First-principles data

1. CdFe2PSi in I4mm: PBEsol+DMFT maximum dynamically screened moment of a d shell in the paramagnetic state 0.265 Bohr magnetons, maximum instantaneous local moment of a d shell 1.675 Bohr magnetons, mass enhancement factor 1.353